DFT-PBEsol gives ordered ReSi0.5Ge0.5 (P2_1) an energy of formation of -0.12 eV/atom.